Compound, Symmetry, Case, Functional, Remark, Direct multiphonon capture cross-section at 300 K (hole capture at charge 0) [cm²]
wurtzite AlN, P63mc, "Zn on Al's site next to a vacancy of Al, net spin 3 μB at charge +1 and 2 μB at charge 0", HISS + one-dimensional multiphonon theory with HSE06 coupling, "the same atoms are lower as another defect; the spin is unsure; may be a broken-symmetry spin state; from an extrapolated curve; near or past the s-wave limit, so it only shows fast capture; such values missed their lab check badly, and real capture can be far faster", 8.5e-14